First-principles data

PET-OMat-S (machine-learned potential) predicts that HfZrTaTe2Se4 (Cm) (remark: doubtful: it includes the strain energy of another functional's geometry) has an excess enthalpy over a mechanical mixture of Cm HfZrTaTe6 and Cm HfZrTaSe6 of 6.453 meV/atom.